Relaxed structures from a DFT study of dicobalt hexacarbonyl tert-butylacetylene adsorbed on dried amorphous SiO2, with strained, exposed Si and 1.4 free OH per nm²

They can include metastable forms and reference structures, such as a clean host or a free molecule. Learned potentials proposed many of the starting structures, and made any amorphous part.

A slab (C12Co2H18O64Si29), relaxed in r2SCAN+rVV10 with the first 34 atoms held:
125
Lattice="12.0481 0 0 -0.1842 12.0409 0 0 0 34" pbc="T T F"
H 6.495 8.504 5
H 1.397 2.37 5.221
H 5.891 4.253 5.189
H 11.44 11.547 5.236
O 0.269 11.591 5.618
O 0.771 2.226 5.933
O 8.161 3.645 6.092
H 10.633 4.226 6.212
Si 6.606 3.958 6.436
Si 6.571 8.685 6.449
Si 0.771 0.764 6.654
O 7.192 10.182 6.744
H 2.94 4.14 6.884
Si 9.444 3.98 7.027
O 5.941 2.668 7.147
O 7.549 7.546 7.092
O 5.076 8.57 7.086
O 2.237 0.405 7.21
O 6.488 5.182 7.481
O 9.145 0.083 7.704
O 11.695 0.874 7.784
O 9.067 5.368 7.81
O 3.884 10.753 7.875
O 9.703 2.679 7.951
Si 7.654 6.183 7.968
Si 7.948 10.878 8
Si 3.326 0.06 8.346
Si 10.2 1.178 8.301
Si 4.285 9.267 8.312
O 8.806 9.659 8.647
O 2.967 8.441 8.835
O 6.863 11.426 9.101
O 5.329 9.28 9.562
O 2.308 11.819 9.685
Si 2.979 4.295 8.356
O 3.067 5.888 8.523
Si 5.341 2.506 8.635
O 4.484 1.142 8.652
O 4.335 3.698 9.004
O 1.745 3.647 9.21
O 7.387 6.409 9.548
O 6.595 2.642 9.647
Si 2.865 7.041 9.607
O 10.464 1.074 9.87
O 1.412 6.801 10.286
Si 9.113 9.527 10.276
O 9.171 3.242 10.546
O 4.101 7.122 10.666
O 10.53 10.164 10.728
Si 7.072 11.622 10.681
Si 7.734 2.517 10.762
Si 1.371 3.323 10.767
O 9.015 7.996 10.783
O 8.116 0.938 10.863
Si 10.458 2.294 10.924
O 11.812 3.155 10.882
Si 7.734 7.012 11.007
Si 5.05 8.42 10.956
O 7.96 10.34 11.085
Si 2.033 0.293 11.162
O 2.097 1.932 11.221
O 6.458 7.88 11.525
O 0.317 11.911 11.504
O 5.793 11.918 11.642
O 1.775 4.626 11.687
Si 1.209 6.168 11.77
O 4.308 9.384 12.012
Si 11.339 10.758 12.013
O 8.058 5.891 12.13
O 7.219 2.97 12.196
O 10.221 1.589 12.338
O 11.738 6.126 12.348
O 2.828 11.637 12.255
O 0.222 9.551 12.566
O 1.946 7.302 12.701
Si 3.611 10.434 13.026
O 10.257 11.325 13.145
Si 9.331 0.519 13.228
Si 6.262 0.074 13.276
O 7.695 11.709 13.319
O 4.576 4.772 13.44
Si 1.203 8.578 13.425
Si 8.236 5.696 13.748
Si 7.533 2.646 13.759
Si 11.378 6.37 13.937
O 2.469 9.562 13.874
O 4.859 11.163 13.863
O 6.249 1.572 13.979
H 3.189 2.359 14.01
H 1.691 1.426 14.078
O 9.767 6.193 14.088
O 8.819 1.742 14.243
H 1.645 3.193 14.248
O 7.858 4.173 14.267
O 0.09 7.78 14.374
C 2.213 2.292 14.493
H 7.274 7.564 14.547
C 4.495 4.669 14.578
O 7.194 6.609 14.58
O 0.031 5.243 14.876
H 11.6 4.421 15.002
H 2.9 0.032 15.828
H 4.286 1.128 15.897
C 2.357 2.115 16.012
H 0.536 0.95 16.137
C 3.289 0.94 16.297
Co 4.442 4.552 16.324
H 0.295 2.675 16.477
H 1.782 5.402 16.453
C 0.973 1.83 16.617
C 2.872 3.396 16.598
C 5.826 3.486 16.613
C 2.548 4.693 16.72
C 4.956 6.228 16.677
O 6.722 2.792 16.792
O 5.231 7.316 16.884
H 3.371 0.752 17.369
H 1.046 1.629 17.686
Co 3.265 4.046 18.409
C 4.277 2.73 19.066
C 1.745 3.755 19.223
C 3.74 5.521 19.293
O 4.915 1.884 19.49
O 0.747 3.593 19.756
O 4.038 6.472 19.849
